* CuF₆Ni (11-20) surface [R-3, rhombohedral], 9.7 Å thick film: PBEsol surface energy 0.7 J/m2
* CaGe₆Ni₄ [I-42m, tetragonal]: r2SCAN density of states within about 0.4 eV of the Fermi level 0.417 states/eV per atom
* BeS [P-3m1]: HSE06+D3 volume 16 Å³/atom
* FeMn₄Ni₅ [C2/m, monoclinic]: HSE06 net moment 2.4 μB/atom
* MnCo3B2 [Fmm2], (110) surface, 5.4 Å film: r2SCAN net moment 1.2 μB/atom
* Au₂CaSe₄Si [I222, orthorhombic]: PET-OMat-S+D3(BJ) (machine-learned potential) energy of formation -0.6 eV/atom
* Be₂SSe₄Zn₃ [Cm, monoclinic], neutral S self-interstitial (Sᵢ), 30 atoms per supercell: r2SCAN calculated widest gap near the Fermi level 2.794 eV, calculated gap between filled and empty levels 2.794 eV
* ordered W₀.₅Mo₀.₅SeTe [Cm, monoclinic], nanosheet, layer number N = 1: MS2 (remark: doubtful: it includes the strain energy of another functional's geometry) energy of formation -0.4 eV/atom